PBE0-D3(BJ) on r²SCAN+rVV10 geometries gives the reaction Si-CH3 + NH3 → Si-NH2 + CH4 of one molecule with one Si-CH3 bond in carbon-doped oxide (SiCOH) with one CH3 for every three Si (amorphous Si30C10O55H30 model) (at a typical Si–C linkage of 1.83 Å, target Si bonded to 3 O and 1 C, leaving C to 3 H and 1 Si, with Si–C–X angles of 110°, 111° and 111°) (remark: the glass is a bond-switching model) a calculated E_g (Γ point, unreacted cell without the molecule) of 8.00 eV, a calculated E_g (supercell, Γ, pre-reaction complex) of 6.83 eV, a calculated electronic gap of the cell at k = 0 in the transition state (TS) of 6.63 eV and a calculated zone-centre energy gap of the cell at the product geometry of 6.92 eV. PBE0-D3(BJ) on r²SCAN+rVV10 geometries predicts that the reaction As-Se + H2O → As-OH + H-Se of one molecule with one As-Se bond in non-crystalline As2Se3 (single typical site: bond length 2.5 Å, As under attack with 3 Se neighbors, departing Se with 2 As neighbors and a bond angle of 88°) (remark: a learned potential made the glass) has a calculated E_g (Γ point, unreacted cell without the molecule) of 2.62 eV and a calculated E_g (supercell, Γ, pre-reaction complex) of 2.58 eV. PBE0-D3(BJ) on r²SCAN+rVV10 geometries gives the reaction Si-N + HCl → Si-Cl + H-N of one molecule with one Si-N bond in non-crystalline Si3N4 (single 1.77 Å bond picked for low TS energy, attacked Si 4-fold coordinated by N, leaving N 3-fold coordinated by Si with its other bonds at 108° and 123° to this one) (remark: a learned potential made the glass; the molecule splits at another bond first; the attacked bond doesn't fully break) a calculated zone-centre energy gap of the cell at the product geometry of 4.62 eV. PBE0-D3(BJ) on r²SCAN+rVV10 geometries gives the reaction P-O + NH3 → P-NH2 + H-O of one molecule with one P-O bond in borophosphosilicate glass (BPSG) with 3 B and 2 P atoms per 14 Si atoms (Si28B6P4O75 cell) (for cleavage of one typical 1.56 Å bond between the P under attack (bound to 4 O) and the departing O (bound to 1 P and 1 Si, bond angle 151°)) (remark: the glass is a bond-switching model; the highest of 2 saddles; the H passes by way of another atom; a higher saddle may lie on the way) a calculated electronic gap of the cell at k = 0 in the transition state (TS) of 6.93 eV. PBE0-D3(BJ) on r²SCAN+rVV10 geometries gives the reaction Zr-O + H2O → Zr-OH + H-O of one molecule with one Zr-O bond in non-crystalline ZrO2 (scission of a representative 2.02 Å bond, with 7 O around the attacked zirconium and 3 Zr around the leaving oxygen, whose other bonds lie 107° and 145° from it) (remark: a learned potential made the glass; the attacked bond doesn't fully break) a calculated electronic gap of the cell at k = 0 in the transition state (TS) of 5.75 eV and a calculated zone-centre energy gap of the cell at the product geometry of 5.81 eV. PBE0-D3(BJ) on r²SCAN+rVV10 geometries predicts that the reaction La-O + NH3 → La-NH2 + H-O of one molecule with one La-O bond in non-crystalline LaAlO3 (at one 2.37 Å bond picked for a low product, with the attacked La bonded to 6 O, and the leaving O to 4 La at angles of 96°, 115° and 138° to the bond) (remark: a learned potential made the glass; the attacked bond doesn't fully break) has a calculated electronic gap of the cell at k = 0 in the transition state (TS) of 5.94 eV and a calculated zone-centre energy gap of the cell at the product geometry of 5.95 eV. PBE0-D3(BJ) on r²SCAN+rVV10 geometries gives the reaction Si-C + H2O → Si-OH + H-C of one molecule with one Si-C bond in amorphous SiOCN with 11% H (modelled as Si40O40N18C10H14) (at one 1.98 Å bond picked for a low transition state, with the attacked Si bonded to 3 O and 1 C, and the leaving C to 2 H and 2 Si at angles of 101°, 102° and 140° to the bond) (remark: the glass is a bond-switching model) a calculated E_g (Γ point, unreacted cell without the molecule) of 6.46 eV, a calculated E_g (supercell, Γ, pre-reaction complex) of 6.57 eV, a calculated electronic gap of the cell at k = 0 in the transition state (TS) of 5.90 eV and a calculated zone-centre energy gap of the cell at the product geometry of 6.59 eV. PBE0-D3(BJ) on r²SCAN+rVV10 geometries predicts that the reaction Si-O + HBr → Si-Br + H-O of one molecule with one Si-O bond in porous organosilicate glass (SiCOH) with two methyl groups to three Si (modelled as Si27C18O45H54) (at one 1.61 Å bond picked as typical, with the attacked Si bonded to 4 O, and the leaving O to 2 Si at an angle of 143° to the bond) (remark: the glass is a bond-switching model) has a calculated E_g (Γ point, unreacted cell without the molecule) of 7.70 eV, a calculated E_g (supercell, Γ, pre-reaction complex) of 7.52 eV and a calculated zone-centre energy gap of the cell at the product geometry of 7.56 eV.